Simulation summary

Calculations on Zn3Au5PdMg3 in Imm2 ([100] axis strained uniaxially by +1.5%) with DFT (r2SCAN) yield a N(E) within ~0.4 eV of E_F of 0.251 states/eV per atom, a strain energy E_s of 0.896 meV per atom and a uniaxial stress σ (positive in tension) of 0.929 GPa.
With SCAN+rVV10, we obtain for Ag2MgTeSe4 in Imma (Imma ordering, 46% unlike pairs) a N(E) within ~0.4 eV of E_F of 0.291 states/eV per atom.
With DFT (r2SCAN), we obtain for WAlO4 in Immm (at 20 GPa) (remark: doubtful: the cells may differ in a second way, such as a distortion that only some of them made, so their differences needn't come from the stated change) a N(E) within ~0.4 eV of E_F of 0.460 states/eV per atom.
Calculations on Ni3Co3Ge2Si4 in Pm ([100]–[010] shear strain: +1.12%) with BEEF-vdW yield a N(E) within ~0.4 eV of E_F of 0.525 states/eV per atom.
Calculations on AgTe2O5 in C2/c (+1.6% isotropic strain within the (001) plane) with PBEsol+D3(BJ) yield a N(E) within ~0.4 eV of E_F of 0.249 states/eV per atom.
With WC, we obtain for CuInTlCl2Br2 in Cmcm a N(E) within ~0.4 eV of E_F of 0.439 states/eV per atom.
Calculations on CrTi2NbN4 in Cm (spins parallel) with DFT (r2SCAN) yield a N(E) within ~0.4 eV of E_F of 0.390 states/eV per atom, a degree of spin polarisation around E_F of 0.76 % and a maximum atom-resolved spin moment of 2.299 μ_B.
With optB86b-vdW, we obtain for MnSi6 in Cmcm (in the MnAl6 lattice) a N(E) within ~0.4 eV of E_F of 0.604 states/eV per atom, a degree of spin polarisation around E_F of 0.63 % and a maximum atom-resolved spin moment of 1.349 μ_B.
Calculations on C8H4As2 in P21/c (at 4.5 GPa) with r2SCAN+D3(BJ) (remark: doubtful) yield a N(E) within ~0.4 eV of E_F of 0.039 states/eV per atom.
With DFT (r2SCAN), we obtain for C14 TiCr2 in P63/mmc a N(E) within ~0.4 eV of E_F of 0.672 states/eV per atom.
Calculations on TiZrAs2Se2 in C2/m with vdW-DF-cx yield a N(E) within ~0.4 eV of E_F of 0.225 states/eV per atom.
Calculations on PtPd7Co in Imm2 (ferromagnetic (110) planes stacked antiferromagnetically) with DFT (r2SCAN) yield a N(E) within ~0.4 eV of E_F of 1.388 states/eV per atom and a maximum atom-resolved spin moment of 2.409 μ_B.
Calculations on In5AgAuPd5 in Cm with OFR2 yield a N(E) within ~0.4 eV of E_F of 0.383 states/eV per atom.
Calculations on Nb3TaN4 in P21/m (at 3 GPa) with DFT-LDA yield a N(E) within ~0.4 eV of E_F of 0.393 states/eV per atom.
With r2SCAN+rVV10, we obtain for InIrSr in Pnma a N(E) within ~0.4 eV of E_F of 0.443 states/eV per atom.
Calculations on RhAgCu6 in Pmm2 with hybrid DFT (HSE06) yield a N(E) within ~0.4 eV of E_F of 0.367 states/eV per atom.
With hybrid DFT (HSE06), we obtain for Sn6Ge5Si in P3m1 (-1.6% isotropic strain within the (0001) plane) a N(E) within ~0.4 eV of E_F of 0.128 states/eV per atom.
Calculations on V6Ta4GeSi in P-3m1 (+1% isotropic strain within the (0001) plane) with WC yield a N(E) within ~0.4 eV of E_F of 1.103 states/eV per atom.
Calculations on Al5IrCoTa in P1 with DFT (PBEsol) yield a N(E) within ~0.4 eV of E_F of 0.483 states/eV per atom and a total energy with respect to the Pmm2-ordered phase of 25.73 meV per atom.
With OFR2, we obtain for CuAg2Sc3 in P-3m1 a N(E) within ~0.4 eV of E_F of 0.847 states/eV per atom.
With DFT (r2SCAN), we obtain for HfCuSn in Pnma a N(E) within ~0.4 eV of E_F of 0.373 states/eV per atom.
With DFT (r2SCAN), we obtain for NbZrC in P-3m1 (at 10 GPa) a N(E) within ~0.4 eV of E_F of 0.636 states/eV per atom.
Calculations on TiAlCu3 in R3m (R3m order with 57% unlike pairs) with DFT (r2SCAN) yield a N(E) within ~0.4 eV of E_F of 0.528 states/eV per atom, a degree of spin polarisation around E_F of 27.66 % and a maximum atom-resolved spin moment of 0.376 μ_B.
With PBEsol+SOC, we obtain for L10 MnRh in P4/mmm a N(E) within ~0.4 eV of E_F of 1.165 states/eV per atom, a maximum atom-resolved spin moment of 2.492 μ_B and a largest magnitude of the atomic orbital moment μ_L of 0.020 μ_B. Experiment gives it an ordered moment of 2.3 μB (tetragonal CuAu (L1_0) type, for Mn, 77 K, neutron diffraction).